First-principles data

transition-state theory on rev-vdW-DF2//r2SCAN+rVV10 gives the reaction HfCl4 → HfCl3* + Cl* at a full inhibitor layer of butanethiol (bound by BuSH + OH* → C4H9S* + H2O; 5.6 per nm²) on Cu₂O(100) with 5.6 bridging OH/nm² (model of native copper oxide) (supercell area 1.43 nm², p_gas = 10 Pa) (remark: not checked against measurements; from a constrained structure, not a true saddle; the final products' energy is unknown; with estimated vibrations) a lg(r_net / s⁻¹) per site, competing pathways excluded, T = 150 °C of -46.0, a lg(r_net / s⁻¹) per site, competing pathways excluded, T = 250 °C of -37.2 and a lg(r_net / s⁻¹) per site, competing pathways excluded, T = 350 °C of -31.3.
a collision-limit estimate on ωB97M-V//PBE0-D3(BJ) gives the gas-phase reaction Zr(NMe2)3(OtBu) → Zr(NMe2)2(OtBu) + NMe2 (remark: not checked against measurements) an upper limit of log10 k∞ (k∞ in s⁻¹) at 200 °C of -20.4, an upper limit of log10 k∞ (k∞ in s⁻¹) at 300 °C of -13.3 and an upper limit of log10 k∞ (k∞ in s⁻¹) at 400 °C of -8.4.
r2SCAN+rVV10 on r2SCAN geometries predicts that the recoil ejection of Cl from the surface of β-Si3N4(0001) with 6.0 NH2 and 6.0 NH per nm², then modified (added HCl: 0.7 per nm²) (kick along the outward normal to the Cl atom, which has no covalent bonds to the surface and is outermost, 1.50 nm² cell at 0 K) (remark: not checked against measurements; it's an ion on the surface but leaves neutral, so this includes moving an electron) has an energy to remove a neutral Cl atom to infinity without relaxation of 5.53 eV.
rev-vdW-DF2 predicts that AbA-BcB-CaC-AbA stacked 4-layer WSe₂ (stacking listed bottom to top, anions in uppercase, under an out-of-plane electric field D/ε0, positive pointing up, fixed atomic positions) (remark: not checked against measurements) has a calculated bandgap at an external field of -2 V/nm of 1.007 eV, a calculated bandgap at an external field of -1 V/nm of 1.095 eV, a calculated bandgap at an external field of -0.4 V/nm of 1.101 eV, a calculated bandgap at an external field of 0 V/nm of 1.081 eV, a calculated bandgap at an external field of 0.4 V/nm of 1.044 eV and a calculated bandgap at an external field of 1 V/nm of 0.965 eV.
r2SCAN+rVV10//rev-vdW-DF2 predicts that the reaction MoH2Cp2* → MoH2(Cp)* + (Cp)* on Mo(321) (remark: the same calculation in rev-vdW-DF2 missed its lab check; the saddle has no imaginary mode on a rigid slab; it probably has a faster way to split) has an activation barrier relative to the adsorbed reactant of 0.00 eV and a transition-state energy relative to the gas-phase reactant of -5.06 eV.
CCSD(T)//ωB97X-D3(BJ) gives the gas-phase dissociative ionization e⁻ + ReO2 → ReO⁺ + O + 2 e⁻ (remark: not checked against measurements; a large triples correction; a ground state's spin is unsure) a thermochemical threshold Eth(0 K) of 15.20 eV.
scalar-relativistic PBE0 gives a neutral K atom interacting with a neutral Kr atom in vacuum (lowest-lying state found, measured from the free-atom dissociation limit) (remark: not checked against measurements) an interatomic potential at 2 Å of 5.569 eV, an interatomic potential at 2.2 Å of 2.873 eV, an interatomic potential at 2.4 Å of 1.472 eV, an interatomic potential at 2.6 Å of 0.759 eV, an interatomic potential at 2.8 Å of 0.400 eV and an interatomic potential at 3 Å of 0.220 eV.
RPBE//rev-vdW-DF2 gives adsorbed CuO(acac) on the copper (111) surface (acac: acetylacetonate) (remark: the same calculation in rev-vdW-DF2 missed its lab check) a formation energy w.r.t. Cu(s) + CH₄(g) + H₂O(g) + H₂(g) of 8.17 eV.
r2SCAN+rVV10//rev-vdW-DF2 gives Rh(CH3C(CH2)CH3)F5 adsorbed on Al/Rh-terminated RhAl(110) (remark: the same calculation in rev-vdW-DF2 missed its lab check; some starts fell apart, so it may be short-lived) a formation energy w.r.t. Rh(s) + CH₄(g) + HF(g) + H₂(g) of 2.38 eV.
rev-vdW-DF2 predicts that the reaction CH3CH2OH* + Cl* → CH3CH2O* + HCl* on Co(0001) has an O-H bond length in the transition state (breaking bond) of 1.89 Å, a H-Cl separation at the saddle point for the nascent bond of 1.33 Å, a ν_imag of the transition state (magnitude, slab frozen) of 80 cm⁻¹, a net QTAIM charge on the adsorbate in the transition state of -0.60 e and a ZPE difference between transition state and initial state of -0.13 eV.
PBE0-D3(BJ)//ωB97X-D3(BJ) predicts that the gas-phase DEA reaction e⁻ + WI → W + I⁻ (remark: not checked against measurements; a ground state's spin is unsure) has a thermochemical threshold Eth(0 K) of -0.06 eV.
LAK on r2SCAN geometries predicts that an In atom (bonded to 5 O; 2.74 Å from the defect) at an O vacancy holding one H (charge +1; as H on metal; the missing O was bonded to 3 In and 1 Zn; nearest metals Zn at 2.0 Å, In at 2.2 Å, In at 2.2 Å, In at 2.7 Å and Zn at 3.3 Å) in amorphous In-Zn-O with In:Zn = 1:1 (remark: such values missed their lab check, which had only other elements; a learned potential made the glass) has a ¹¹⁵In NQCC (C_Q) of -263 MHz.
LAK on r2SCAN geometries predicts that a Ga atom (bonded to 5 O; 3.18 Å from the defect) at an O vacancy holding one H (charge +1; as H on metal; the missing O was bonded to 1 In and 2 Ga; nearest metals Ga at 2.0 Å, In at 2.0 Å, Ga at 2.4 Å, Ga at 3.5 Å and Zn at 3.5 Å) in amorphous indium gallium zinc oxide with an atomic ratio of In:Ga:Zn = 2:3:1 (remark: such values missed their lab check; a learned potential made the glass) has a C_Q(⁷¹Ga) of -21.2 MHz.
r2SCAN+rVV10 gives a free-standing (100) slab of tetragonal (P42/nmc) Hf₀.₅Zr₀.₅O₂ with 8 cation layers (indexed with a = 3.6 Å, b = 3.6 Å, c = 5.2 Å, Hf and Zr on alternating planes, each surface with 1 × (2 F in place of one O) per 37 Å²) (remark: the same calculation in HSE06 missed its lab check; it may have no barrier to the lower form; only metastable; the k-mesh can miss a band edge) a bulk-referenced ionization potential (average of the two surfaces) of 8.38 eV.
r2SCAN+rVV10 predicts that Hf₀.₅Zr₀.₅O₂, tetragonal, S.G. P42/nmc, 12.5% of cation sites occupied by Ce (in-plane lattice fixed to the polar phase's (001) plane at 0% biaxial strain, most stable orientation of this phase, one Hf₁₄Zr₁₄Ce₄O₆₄ special quasirandom structure) has an effective coordination number of O of 3.2 and a mean bond length of oxygen atoms of 2.161 Å.
ωB97M-V//ωB97X-D3(BJ) predicts that the gas-phase dissociation Ru(allyl)I(CO)3⁻ (rearranged) → RuI(CO)3 + allyl⁻ (remark: not checked against measurements) has a reaction energy for dissociation at 0 K of 3.19 eV.